DFT results

crystal & space group & system & method & result \\
\hline
hexagonal ZrTaN$_2$ & P6$_3$/mmc, No. 194 & (10$\bar{1}$3) facet & r²SCAN & vacuum work function 2.95 eV \\
trigonal SrBi$_2$O$_6$ & P$\bar{3}$1m, No. 162 & - & an optimally tuned hybrid (PBE-based, with a spin-orbit correction) & calculated E$_g$^dir − E$_g$ (optimally tuned hybrid) 0.15 eV \\